* VFeO3 (R3c): r²SCAN+rVV10 computed VBM–CBM gap 0.0 eV
* Al2 In1 N4 Sc1 (P-4m2), under 10 GPa pressure: HSE06 computed VBM–CBM gap 3.4 eV
* Hf1 O8 Si1 Zr2 (I-42m), under 5 GPa pressure: HSE06 computed VBM–CBM gap 5.8 eV
* KAlSe2 (I4/mcm): HSE06 computed VBM–CBM gap 4.0 eV